DFT results

* monoclinic Sn3Pd2Ca [C2/m]: r2SCAN meta-GGA ρ × λ (worst axis) 34.2 ×10⁻¹⁶ Ω m²